DFT results

formula, symmetry, case, method, remark, result
gas-phase ion-pair dissociation e⁻ + CH2Br → CHBr⁺ + H⁻ + e⁻, -, -, CCSD(T)//ωB97X-D3(BJ), not checked against measurements, minimum energy thermochemically required for the reaction at 0 K 12.57 eV
clean NiSi(010) surface (indexed in Pnma with b as the shortest axis), -, "Mo atom (in Cl4Mo; bonded to 4 Cl, and to Si of the surface) of reacted MoCl5 (split into Cl4Mo (on Ni and Si) and Cl (on Si)), adsorbate coverage of 0.89 per nm²", r²SCAN ΔSCF on r²SCAN+rVV10 geometries, "not checked against measurements; the thin slab distorts; the surface is metastable, as it has a lower form; other products may be lower; about the mean of a spin-split line; less sure for a transition metal in a compound", "Mo 3d5/2 chemical shift ΔE_B referenced to Mo with 6 C neighbours in hexacarbonylmolybdenum vapour after adding the work function of the surface without the adsorbate -2.08 eV; initial-state part of the Mo 3d5/2 shift (relative to Mo bonded to 6 C in gaseous hexacarbonylmolybdenum, after adding the adsorbate-free surface's work function) 0.52 eV; final-state (screening) part of the Mo 3d5/2 shift (relative to Mo bonded to 6 C in gaseous hexacarbonylmolybdenum, after adding the adsorbate-free surface's work function) -2.60 eV"
the gas-phase dissociation SiH3(NSi2H6) → SiH2(NSi2H6) + H, -, -, CCSD(T)//ωB97X-D3(BJ), not checked against measurements, "bond strength (BDE, 0 K) 3.88 eV"
the gas-phase ion-pair formation e⁻ + Se(NH2)(OiPr) → Se(NH2)⁻ + OiPr⁺ (rearranged) + e⁻, -, -, CCSD(T)//ωB97X-D3(BJ), not checked against measurements, minimum energy thermochemically required for the reaction at 0 K 6.66 eV
"boron-doped phosphorene, boron on the phosphorus site, free-standing monolayer", -, -, rev-vdW-DF2, not checked against measurements, formation energy when neutral (from α-B and black P) 0.70 eV; formation energy when neutral (with P from the monolayer itself and the rest from the elements) 0.80 eV
an O vacancy near the interface of HfO2/SiO2 on Si(001), -, "1.6 Å into the amorphous HfO2 from interface 2, the first interface of SiO2 with HfO2, at a site bonded to 3 Hf", hybrid DFT (HSE06), one site in one model, "total spin magnetic moment (q = +1) 1 Bohr magnetons; nearest Hf–Hf spacing across the vacancy for q = +1 3.56 angstrom; highest Hirshfeld atomic spin density, on Hf, q = +1 0.46 Bohr magnetons"
the aqueous cleavage of the Zr-O bond of Zr(OH)3-OZr(OH)3 (a cluster model of ZrO2) by H2O2 (keeping its O-O bond), -, "3 further explicit waters, etchant at 1 mol/L, a path on which the metal first binds the new group", r²SCAN-D4/SMD//B3LYP-D4, "this method missed its lab check; includes the metal's uptake of water; the metal may hold too few waters; forms with a further bridge, which can be much lower, were left out", "Gibbs energy ΔG at 25 °C of the third intermediate referenced to the separated reactants (uncleaved bond, new ligand other than water at the metal centre) -105.2 kJ/mol; ΔG_TS4 relative to the sum of the isolated reactants (Zr-O scission, T = 25 °C) -48.4 kJ/mol; free energy of the product complex with respect to the isolated reactants at 25 °C -80.9 kJ/mol"
an extra Al atom in amorphous Zn2SiO4, -, Fermi level at mid-gap, PBEsol on r²SCAN geometries, not checked against measurements; a learned potential made the glass, stable charge state q 3 e
Al(Me-amd)(CH3)* on mixed Al/Ir-terminated IrAl(110), -, "Me-amd: N,N'-dimethylacetamidinate", RPBE//rev-vdW-DF2, the same calculation in rev-vdW-DF2 missed its lab check, "E_f (vs. Al(s), CH4(g), NH3(g), H2(g)) 4.06 eV"
Ti on Ru's site in amorphous Ru37Ta37N26, -, mean over sites, RPBE on r²SCAN geometries, not checked against measurements; a learned potential made the glass; only 1 site gave a value; sites were chosen for an easy hop of the host's atom, E_m (hop into adjacent Ru vacancy) 0.75 eV
Ti2GaN, P63/mmc, r2SCAN structure, LAK + Boltzmann transport with a constant relaxation time, the same calculation in r2SCAN missed its lab check on Hall coefficients for a constant mean free path, "initial slope dρ_H/dB of the ordinary Hall resistivity for B ∥ a at 295 K (negative if electron-like) -4.54 ×10⁻¹⁰ m³/C; ordinary part of the weak-field Hall coefficient at 295 K for H//c (R_H < 0 if electron-like) -3.23 ×10⁻¹⁰ m³/C; low-field ordinary Hall constant at 295 K, averaged over field directions (positive if hole-like) -4.10 ×10⁻¹⁰ m³/C"
interstitial O at the coincidence interface of C54 TiSi2(001) with Si-terminated 3C-SiC(111), -, "1 solute atom/0.59 nm², supercell matching 3:7 surface cells, rotation θ = 10.7°, ε(SiC) = 1.6%, 1%, with a < b < c", RPBE, "the same calculation in r2SCAN missed its lab check; an idealized interface, with no sites tried inside the SiC", "ΔW_sep per solute atom (Rice-Wang), solute on the TiSi2 fracture surface, negative for embrittlement -1.12 eV"
the reaction MoNF3* + H* → MoNF2* + HF* on Mo/N-terminated β-Mo2N(001), -, -, rev-vdW-DF2, -, "Mo-F bond length in the transition state (breaking bond) 3.40 angstrom; F-H bond length in the transition state (forming bond) 1.15 angstrom; absolute value of the transition-state imaginary frequency, frozen slab 611 1/cm; net atomic Bader charges summed over the adsorbate in the transition state -1.38 e; ZPVE correction to the forward barrier height -0.06 eV"
reaction Co(Me-amd)2(g) + AlI3(g) → CoAl(s) + 2 CH3CN(g) + 2 HCN(g) + H2(g) + 3/2 I2(g) + 2 CH4(g), -, "Me-amd: N,N'-dimethylacetamidinate", ωB97M(2) with measured sublimation enthalpies and rev-vdW-DF2's formation energy of the solid, the same calculation in ωB97M-V missed its lab check, reaction enthalpy ΔH at T = 298 K 3.33 eV
monoclinic InGaZnO4, "P2/m, no. 10", "Si_Ga-Zn_Ga associate, row-ordered Ga/Zn, q = +1, S = 1/2, approximately C1 symmetry", PBEsol on HSE06 geometries, -, net unpaired spin on all gallium atoms combined -0.01 electrons; net unpaired spin on all indium atoms combined 0.00 electrons; net unpaired spin on all oxygen atoms combined 0.91 electrons; net unpaired spin on all silicon atoms combined 0.00 electrons; net unpaired spin on all zinc atoms combined 0.10 electrons
"In-Ga-Zn oxide (amorphous, 10:1:1 metal atomic ratio)", -, "O atom (neighbours In at 2.02 Å (which has 5 O), In at 2.04 Å (5 O), In at 2.15 Å (4 O); 3.19 Å from the defect) at an O vacancy (charge 0; the missing O was bonded to 2 In and 1 Ga; nearest metals In at 1.7 Å, In at 1.8 Å, Ga at 2.2 Å, In at 3.6 Å and Zn at 3.8 Å), 1 eV line broadening, absolute energy scale set by the measured peak of ZnO", LAK with a full core hole on r²SCAN geometries, not checked against measurements; a learned potential made the glass; it may ionize in a larger cell, O K-edge absorption cross section at the 1st of 4 peaks 0.84 Mb; cross section at the 2nd of 4 maxima in the O K-edge NEXAFS 0.60 Mb; maximum cross-section of the 3rd of 4 peaks in the O K-edge absorption spectrum 0.62 Mb; peak absorption cross section σ_peak at the oxygen K edge (4th peak out of 4) 0.42 Mb
Ru self-diffusion along the coincidence interface of Ru(0001) with two sheets of graphene, -, "matched at 13:16 surface cells, rotated by 13.9°, graphene strained by -1% and -1%", rev-vdW-DF2, the same calculation in r2SCAN missed its lab check; an idealized interface; not relaxed in its magnetic state, "formation energy of a Ru vacancy, E_f^vac 1.15 eV"
single Au adatom at an A-type step on Au(111), -, -, transition-state theory on RPBE with r²SCAN+rVV10's prefactor, the same calculation in r2SCAN+rVV10 missed its lab check on barriers, terrace hopping rate per path at 25 °C 1.4e+10 s⁻¹; terrace hopping rate per path at 100 °C 3.4e+10 s⁻¹
"In-Ga-Zn oxide (amorphous, 3:1:1 metal atomic ratio)", -, "O atom (neighbours In at 2.07 Å (which has 4 O), In at 2.22 Å (5 O), In at 2.25 Å (6 O), In at 2.35 Å (6 O); 2.72 Å from the defect) at an O vacancy (charge +1; the missing O was bonded to 3 In; nearest metals In at 2.1 Å, In at 2.1 Å, In at 2.1 Å, Ga at 3.5 Å and In at 3.8 Å)", DFT (r2SCAN), a learned potential made the glass; this form is never the stable one in HSE06, s contribution to the local spin moment in the PAW sphere 0.007 electrons; p-projected spin density integrated over the atomic PAW sphere 0.074 electrons
aqueous cleavage of the Ge-Ge bond of GeH2(GeH3)-GeH3 (a cluster model of germanium) by water (helped by F⁻), -, "3 more waters included explicitly, 1 mol dm⁻³ etchant, proceeds directly with no adduct", LC-ωPBE-D3(BJ)/SMD//B3LYP-D4, this method missed its lab check; the change with temperature is unreliable; ωB97M-V's barriers for Ge and SiGe are far above those from measured etch rates, log10 of the reaction rate per bond in 1/s from the Eyring equation at 80 °C with 1 M etchant -12.6
gaseous CH2CHO, -, name: vinoxy radical, ωB97M-V without VV10//ωB97X-D3(BJ), -, μ 3.05 D
tetragonal Ta2Co, "I4/mcm, no. 140", at the r2SCAN equilibrium geometry, HSE06 + Boltzmann transport with a constant relaxation time, the same calculation in r2SCAN missed its lab check on Hall coefficients for a constant mean free path, "initial slope dρ_H/dB of the ordinary Hall resistivity for B ∥ a at 295 K (negative if electron-like) 3.19 ×10⁻¹⁰ m³/C; ordinary part of the weak-field Hall coefficient at 295 K for H//c (R_H < 0 if electron-like) -0.934 ×10⁻¹⁰ m³/C; low-field ordinary Hall constant at 295 K, averaged over field directions (positive if hole-like) 1.81 ×10⁻¹⁰ m³/C"
"In-Ga-Zn oxide (amorphous, 3:2:1 metal atomic ratio)", -, "O atom (bonded to 2 In, 1 Ga and 1 Zn; 3.86 Å from the defect) at interstitial H (charge -1; as H on metal; nearest metals In at 1.7 Å, In at 2.0 Å, Ga at 2.6 Å, Ga at 2.7 Å and Ga at 3.5 Å)", DFT (r2SCAN), such values missed their lab check; a learned potential made the glass; usually not the lowest form at this charge, electric quadrupole coupling constant C_Q of the O-17 nucleus -2.12 MHz; asymmetry η_Q of the quadrupole coupling tensor 0.46
low-cristobalite SiO2 (101) facet terminated by single silanols at 4.9/nm², -, "Cl atom (in Cl2HHf; bonded to Hf; one of 2 alike) of the adsorbed product of the step O-HfCl3* + H2 → O-HfHCl2* + HCl (earlier: HfCl4 binds at O-H and loses Cl as HCl), adsorbate coverage of 0.61 per nm²", r²SCAN+rVV10, the product may have lower forms, bond length d(Cl-Hf) 2.32 angstrom; perpendicular height above the outermost heavy atom of the adsorbate-free substrate 3.0 angstrom